DFT results

Crystal  Symmetry  Method  Remark  Energy of mixing from VAlBi and VAlSb in the P3112 structure [meV/atom]
V$_{3}$Al$_{3}$Bi$_{2}$Sb  No. 5  AM05  doubtful: it includes the strain energy of another functional's geometry  6.925